PBEsol gives the point defect Ir_Pt (site 1 of 3) in Sr2HfPt4Ge3 in #21 (substituted fraction x = 1/12) a substitution energy of 0.30 eV.